DFT results

the reaction SiH3OCH3* → SiH2OCH3* + H* on Si-terminated ZrSi2(021) (axes c < a < b) was studied in rev-vdW-DF2 (remark: not checked against measurements), where its energy of reaction with all species adsorbed separately equals -1.06 eV.

Within r2SCAN on r2SCAN+rVV10 geometries, the reaction Si-O + HBr → Si-Br + H-O of one molecule with one Si-O bond in H-containing amorphous SiOCN (11 at.% H, simulated as Si40O40N18C10H14) (for one 1.61 Å bond taken as typical, with O (2-fold coordinated by Si, bond angle 152°) displaced from the attacked Si (coordinated to 2 O, 1 N and 1 C)) (remark: the same calculation in r2SCAN+rVV10 missed its lab check on reaction energies; the glass is a bond-switching model; the attacked bond doesn't fully break) is found to have an overall reaction energy from the free gas molecule and guest-free glass to the product (negative if downhill) of 1.81 eV.

Within rev-vdW-DF2, the reaction AlH2(N(CH3)2)* → AlH(N(CH3)2)* + H* on Al/Cu-terminated η2-CuAl(001) (axes b < c < a) (remark: this method puts whole depositions too far uphill) is found to have an energy of reaction with all species adsorbed separately of 0.18 eV.

SiCHCH2* → CH2CH* + Si* on Al/Cu-terminated θ-CuAl2(101) was studied in optB88-vdW//rev-vdW-DF2 (remark: not checked against measurements), where its energy of reaction with all species adsorbed separately equals -0.15 eV.